{"compound": "6-atom magnesium cluster adsorbed on the α-cristobalite SiO2(101) surface bearing 2.4 trimethylsiloxy and 2.4 OH groups per nm²", "system": "before reaction with the surface", "method": "HSE06+D3(BJ)//r2SCAN+rVV10", "remark": "the same calculation in r2SCAN+rVV10 missed its lab check; may include a change of the surface itself; an atom lies within the surface; rests on an intact structure that is metastable against reacting with the surface; the flat form isn't level", "energy of the heaped or upright form less the flat-lying form [eV]": -0.80}
{"compound": "MoO2Cl2 on CH3-covered, Si-terminated Mo3Si(110) (CH3 coverage 7.4 nm⁻²)", "system": "A = 1.35 nm²", "method": "RPBE//rev-vdW-DF2", "remark": "the same calculation in rev-vdW-DF2 missed its lab check on clean surfaces; the surface itself rearranges; the layer rearranges into a higher form than its reference, and a lower one may exist; the layer has a lower arrangement that the search missed", "adsorption energy (negative if bound) [eV]": 1.69}
{"compound": "a regular Sn-O bond near the interface of amorphous SiO2 on rutile SnO2(101)", "system": "0.8 Å into the rutile SnO2 from interface 1, total charge 0, reaction: Sn-O + H2 → Sn-H + H-O", "method": "RPBE", "remark": "one path at one site in one model; the bonds that change differ from those named; not checked against measurements", "energy of the initial state relative to the neutral site alone and H2 in the gas [eV]": 2.24, "energy of the transition state relative to the neutral site alone and H2 in the gas [eV]": 2.76, "energy of the final state relative to the neutral site alone and H2 in the gas [eV]": 1.18}
{"compound": "layered Ruddlesden-Popper perovskite Ca4Hf3O10", "system": "(001)-oriented film under +2% biaxial strain, space group P21/c", "method": "DD-PBE0 on r2SCAN+rVV10 geometries", "remark": "not checked against measurements; the Ruddlesden-Popper cell can't hold tilts that may lower it", "calculated band gap [eV]": 6.61}